DFT results

FeAl$_{2}$Si (P6$_{3}$/mmc) | DFT-PBEsol | unit-cell parameter a 3.978 Å | c 7.659 Å | mass density 4.363 g cm⁻³ | mean NN distance 2.413 Å
oxovanadium(V) phosphate (P4/nmm) | r2SCAN+D3(BJ) (remark: without LO-TO splitting) | maximum zone-center phonon frequency (no LO-TO splitting) 1138 cm⁻¹